{"formula": "Cd2Hg6Se3STe4", "sg": "Pm", "xc": "HSE", "remark": "doubtful: it includes the strain energy of another functional's geometry", "energy of mixing from Hg3CdSe2Te2 and Hg3CdS2Te2 in the R3m structure [meV/atom]": -2.778}